Calculated properties

r2SCAN+SOC predicts that LaYP2 in R-3m has a density of states N(E) averaged over approximately E_F ± 0.2 eV of 0.057 states/eV per atom. HSE06 predicts that GaGeSb in R3̄m has a density of states N(E) averaged over approximately E_F ± 0.2 eV of 0.036 states/eV per atom. r2SCAN+SOC gives a (110) slab of intermetallic Y₂PtAg in P4/mmm (5.0 Å thick layer) (remark: doubtful) a density of states N(E) averaged over approximately E_F ± 0.2 eV of 0.842 states/eV per atom. r2SCAN gives the (001) surface of Pt5Cu6Zn in Immm (11.4 Å film) a density of states N(E) averaged over approximately E_F ± 0.2 eV of 0.523 states/eV per atom. r2SCAN gives an isolated sheet of iridium cobalt telluride (IrCo₃Te₈) in C2/m (2L) a density of states N(E) averaged over approximately E_F ± 0.2 eV of 0.463 states/eV per atom. TM gives a (110) slab of intermetallic LaAgZn₂ in Fm3̄m (4.8 Å thick layer) a density of states N(E) averaged over approximately E_F ± 0.2 eV of 0.672 states/eV per atom. r2SCAN+SOC gives a (111) slab of copper germanide in Pm3̄m (14.8 Å thick layer) a density of states N(E) averaged over approximately E_F ± 0.2 eV of 0.312 states/eV per atom. PBEsol gives a (101) slab of gold zinc germanide (Au₅Zn₄Ge) in P4/mmm (6.3 Å thick layer) a density of states N(E) averaged over approximately E_F ± 0.2 eV of 0.367 states/eV per atom. rev-vdW-DF2 gives the (110) surface of VIr2Zn in P4/mmm (7.9 Å film) a density of states N(E) averaged over approximately E_F ± 0.2 eV of 0.820 states/eV per atom. r2SCAN gives the (100) surface of CrB-type LaGa in Cmcm (6.7 Å film) a density of states N(E) averaged over approximately E_F ± 0.2 eV of 1.210 states/eV per atom. WC predicts that RbO₂F₂ in C2/m has a density of states N(E) averaged over approximately E_F ± 0.2 eV of 0.862 states/eV per atom. HISS gives a (101̄0) slab of intermetallic YNi₄Ga₂Al in R3̄m (3.5 Å thick layer) (remark: doubtful) a density of states N(E) averaged over approximately E_F ± 0.2 eV of 0.326 states/eV per atom. HSE06 gives IrPt3 in P4/nmm a density of states N(E) averaged over approximately E_F ± 0.2 eV of 1.077 states/eV per atom. r2SCAN+SOC gives a (001) slab of intermetallic Ti₄W in P2₁/m (13.8 Å thick layer) a density of states N(E) averaged over approximately E_F ± 0.2 eV of 1.316 states/eV per atom. SOGGA gives a (112̄0) slab of Zr₄Sb₂AsP in P3̄m1 (3.8 Å thick layer) a density of states N(E) averaged over approximately E_F ± 0.2 eV of 0.570 states/eV per atom. PBEsol gives the (11-20) surface of VNiGa in P63/mmc (4.1 Å film) a density of states N(E) averaged over approximately E_F ± 0.2 eV of 1.192 states/eV per atom. HSE06 predicts that the (001) surface of NbRh in Pmma (4.8 Å film) (remark: doubtful) has a density of states N(E) averaged over approximately E_F ± 0.2 eV of 0.598 states/eV per atom. r2SCAN gives a (10-10) film of GdLa2O3 (about 9 Å thick (on the ordered crystal's own axes)) a density of states N(E) averaged over approximately E_F ± 0.2 eV of 0.301 states/eV per atom, a spin polarization ratio near the Fermi energy of 10.77 % and a maximum local spin moment of 6.961 μ_B. HSE12 predicts that the (100) surface of PbTe3 in P4/nmm (13.4 Å film) has a density of states N(E) averaged over approximately E_F ± 0.2 eV of 0.096 states/eV per atom. HSE06 predicts that a (100) slab of platinum telluride (PtTe₅) in P2/m (5.1 Å thick layer) has a density of states N(E) averaged over approximately E_F ± 0.2 eV of 0.442 states/eV per atom. PBEsol gives the (11-20) surface of BaZnGe in P63/mmc (8.8 Å film) a density of states N(E) averaged over approximately E_F ± 0.2 eV of 0.192 states/eV per atom. r2SCAN+SOC gives a (100) slab of intermetallic Sr₅CaZn₆ in Cmmm (8.0 Å thick layer) a density of states N(E) averaged over approximately E_F ± 0.2 eV of 0.852 states/eV per atom. rev-vdW-DF2+SOC predicts that a sheet of MnAlTe4 in P2/m (2 layers) (remark: doubtful) has a density of states N(E) averaged over approximately E_F ± 0.2 eV of 0.454 states/eV per atom. PBEsol gives a (100) slab of intermetallic Mg₂Au₃Ag₄ in C2/m (8.7 Å thick layer) a density of states N(E) averaged over approximately E_F ± 0.2 eV of 0.292 states/eV per atom. HSE06 predicts that a (112̄0) slab of intermetallic TiRhZn in P3̄m1 (4.3 Å thick layer) (remark: doubtful: the average over energy may be far from the value at the Fermi level itself, and can even change the other way) has a density of states N(E) averaged over approximately E_F ± 0.2 eV of 0.454 states/eV per atom. r2SCAN+rVV10 predicts that manganese aluminum silicide (Mn₂AlSi) in I4/mmm has a density of states N(E) averaged over approximately E_F ± 0.2 eV of 0.418 states/eV per atom, an average Fermi velocity of 4.965 10⁵ m/s, a spin polarization ratio near the Fermi energy of -33.40 % and a maximum local spin moment of 2.515 μ_B. HSE06 predicts that magnesium nickel silicide (Mg₂NiSi) in P6₃/mmc has a density of states N(E) averaged over approximately E_F ± 0.2 eV of 0.284 states/eV per atom. HSE06 predicts that a thin (001)-oriented layer of scandium vanadium antimonide (ScVSb) (roughly 13 angstroms thick, using the ordered phase's crystallographic axes) has a density of states N(E) averaged over approximately E_F ± 0.2 eV of 0.436 states/eV per atom. HSE06 predicts that a (110) slab of calcium bismuth arsenide (Ca₂BiAs) in P4/mmm (5.0 Å thick layer) (remark: doubtful) has a density of states N(E) averaged over approximately E_F ± 0.2 eV of 0.249 states/eV per atom. r2SCAN+SOC gives the (110) surface of half-Heusler MgPdSb in F-43m (6.6 Å film) a density of states N(E) averaged over approximately E_F ± 0.2 eV of 0.641 states/eV per atom. r2SCAN predicts that a (010) slab of Sn₃HgSbAs in P2₁/m (8.2 Å thick layer) has a density of states N(E) averaged over approximately E_F ± 0.2 eV of 0.316 states/eV per atom. r2SCAN+SOC gives a (0001) slab of intermetallic RhPd in P3̄m1 (8.9 Å thick layer) a density of states N(E) averaged over approximately E_F ± 0.2 eV of 1.586 states/eV per atom.